{"compound": "(001)-oriented intermetallic MnAu2 surface", "space_group": "I4/mmm", "system": "8.7 Å thick film", "method": "PBEsol", "N(E) within ~0.2 eV of E_F [states/eV per atom]": 0.577, "electron spin polarization in an energy window around E_F [%]": -36.11, "maximum local spin moment [μB]": 3.879}
{"compound": "Na", "space_group": "Pm-3n", "system": "(001) surface, 14.1 Å film", "method": "PBE", "N(E) within ~0.2 eV of E_F [states/eV per atom]": 0.503}
{"compound": "strontium copper antimonide (SrCu2Sb2)", "space_group": "P4/nmm", "method": "PBEsol+D3(BJ)", "N(E) within ~0.2 eV of E_F [states/eV per atom]": 0.325}
{"compound": "MoReS2Se2", "space_group": "Cm", "system": "two-dimensional crystal, number of layers: 2", "method": "PBE+D3(BJ)", "N(E) within ~0.2 eV of E_F [states/eV per atom]": 0.445}
{"compound": "WRh3", "space_group": "P63/mmc", "method": "r2SCAN", "N(E) within ~0.2 eV of E_F [states/eV per atom]": 0.723}
{"compound": "(010)-oriented intermetallic TaWMo surface", "space_group": "Fmm2", "system": "9.1 Å thick film", "method": "PBE", "N(E) within ~0.2 eV of E_F [states/eV per atom]": 0.782}
{"compound": "copper tin oxide (CuSnO2)", "space_group": "P4mm", "system": "two-dimensional crystal, number of layers: 2", "method": "PBE+U", "remark": "doubtful", "N(E) within ~0.2 eV of E_F [states/eV per atom]": 0.277}
{"compound": "vanadium molybdenum nitride (VMoN2)", "space_group": "P-6m2", "system": "(11-20) surface plane, 5.7 Å thick film", "method": "PBEsol", "N(E) within ~0.2 eV of E_F [states/eV per atom]": 0.603}